First-principles data

- GaS, sheet, two layers, parallel, S over S: rev-vdW-DF2 calculated lowest direct bandgap 2.268 eV
- TiTaW (Imma): PET-OMAD-S (machine-learned potential) mean atomic volume 16.6 Å³/atom